HSE06 predicts that PbSn5Se6 (C2/m) ([001]–[010] shear strain: +2.4%) has a computed band gap of 0.00 eV.
vdW-DF2 predicts that TaW2MoN4 (Pmm2) has a computed band gap of 0.00 eV.